Simulation summary

With PBEsol on HSE06 geometries, we obtain for the Nb_Zr–F_i complex in m-ZrO2 (charge +1, spin 1/2, about C1 symmetry, nucleus: Zr with 7 O at 2.05 to 2.28 Å, 4.27 Å from the atom with the most spin) (remark: a lower, rearranged state exists; the isotropic part is numerically unsure by about 3 MHz; the isotropic part lacks core polarization) a ⁹¹Zr isotropic hyperfine coupling constant of -8.94 MHz. With DFT-HSE06, we obtain for an Y_Hf center in HfZrO4 (Pc) (polar orthorhombic phase, Hf and Zr in alternate (001) planes, charge +1, spin 1, about C1 symmetry, nucleus: Zr with 7 O at 2.06 to 2.24 Å, 4.21 Å from the atom with the most spin) (remark: a lower, rearranged state exists; the defect's images may have set the spin's place; the isotropic part is numerically unsure by about 3 MHz; the isotropic part lacks core polarization) a ⁹¹Zr isotropic hyperfine coupling constant of 6.72 MHz. Calculations on the Al_Si–H_i complex in zircon (ZrSiO4) (charge +1, spin 1/2, about C1 symmetry, nucleus: Zr with 8 O at 2.06 to 2.32 Å, 2.23 Å from the atom with the most spin) with DD-PBE0 on HSE06 geometries (remark: the isotropic part is numerically unsure by about 3 MHz; the isotropic part lacks core polarization) yield a ⁹¹Zr isotropic hyperfine coupling constant of 8.22 MHz. With r²SCAN on HSE06 geometries, we obtain for the S_O–Zr_Hf complex in m-HfO2 (charge +1, spin 1/2, on the O site with 3 Hf at a mean 2.08 Å, about C1 symmetry, nucleus: Zr with 6 O at 2.04 to 2.23 Å and 1 S at 2.89 Å, part of the defect, 2.89 Å from the atom with the most spin) (remark: this charge is never the stable one; the isotropic part is numerically unsure by about 3 MHz; the isotropic part lacks core polarization; in a test radical the isotropic part was over 25% off the all-electron value) a ⁹¹Zr isotropic hyperfine coupling constant of -3.69 MHz. With r²SCAN on HSE06 geometries, we obtain for the B_Al–Zr_Al complex in AlN (charge 0, spin 1/2, about C1 symmetry, nucleus: Zr with 5 N at 2.08 to 2.77 Å, part of the defect and with the most spin) (remark: hardly checked against measurements for such a metal; much of the isotropic part may be the PAW potential's error; the isotropic part is numerically unsure by about 3 MHz; the orbital term is left out, and may be large; the isotropic part lacks core polarization; in a test radical the isotropic part was over 25% off the all-electron value) a ⁹¹Zr isotropic hyperfine coupling constant of 25.4 MHz.